an interstitial N2 molecule in amorphous InGaZnO4 of low density (5.53 g/cm³), at a site beside a void where it rests at charge 0 as an N2 molecule, with N bonded to no metal, and N bonded to no metal, Fermi level at the conduction band minimum, against N2 gas by DD-PBE0 (remark: a learned potential made the glass; not checked against measurements; without dispersion; one site in one model) -> charged-state formation energy (q = 0) 1.30 eV
Ru(0001) with adsorbed Ru(PF<sub>2</sub>)(PF<sub>3</sub>) by optB88-vdW//rev-vdW-DF2 (remark: the same calculation in rev-vdW-DF2 missed its lab check) -> formation energy ΔE<sub>f</sub> with respect to solid ruthenium and gaseous HF, PH<sub>3</sub> and H<sub>2</sub> -4.87 eV
NH2 adsorbed on Mo(110) precovered with 4.5 N(CH3)2 per nm², 1.12 nm² cell by rev-vdW-DF2 (remark: this method missed its lab check on clean surfaces; the layer rearranges into a higher form than its reference, and a lower one may exist) -> formation energy referenced to gas-phase NH<sub>3</sub> and H<sub>2</sub> -0.84 eV, change in adsorbate binding energy from the clean surface (positive = weakened, negative = strengthened) 0.40 eV
HCOO on C-precovered Rh(111) (4.0 C/nm²), slab cell with a surface area of 1.01 nm² by r2SCAN+rVV10//rev-vdW-DF2 (remark: the same calculation in rev-vdW-DF2 missed its lab check on clean surfaces; the slab's lower magnetic state isn't used) -> formation energy (gas-phase references: H<sub>2</sub>O, CH<sub>4</sub>, H<sub>2</sub>) 1.43 eV, change in adsorbate binding energy from the clean surface (positive = weakened, negative = strengthened) 0.26 eV